- RhCl3* scission to RhCl2* + Cl* on Si-terminated RhSi (011) (MnP structure type, axis convention b < a < c) precovered by 20.2 Rh nm⁻², A = 1.58 nm²: rev-vdW-DF2 (remark: the saddle is mainly another motion than the bond's breaking) dTS(Rh-Cl), breaking bond 2.54 Å, modulus of the imaginary harmonic frequency of the transition structure on a rigid slab 21 cm^-1, net Bader charge of the adsorbate at the transition state -0.88 e, ΔZPE‡ (forward) -0.01 eV